SiO2/4H-SiC(11-20) stack, Si atom (bonded to 2 O at 1.65 to 1.66 Å, 1 C at 1.89 Å and 1 Si at 2.33 Å; 1.6 Å from the defect's centre; 0.7 Å into the amorphous SiO2 from the interface) at an O vacancy (charge 0; 2.0 Å into the amorphous SiO2 from the interface) in a stack | HSE06 ΔSCF (remark: atoms' shifts narrowly missed their lab check; one small model of the interface; the frozen core made Si's shifts 12% too large in test molecules) | Si 2p core-level shift (CLS) referenced to the same atom in the defect-free cell -0.76 eV